1. LuMoO4Cl in P-1, -1% (001) biaxial strain: DSH+SOC computed band gap E_g 5.53 eV
2. Rb2LiAlF6 in P-3m1, -3% (11-20) biaxial strain: LDA computed band gap E_g 6.87 eV
3. Ti2GeN in R-3m: LDA computed band gap E_g 0.00 eV
4. Na2LaBiS4 in P2/m: LDA (VWN) computed band gap E_g 1.77 eV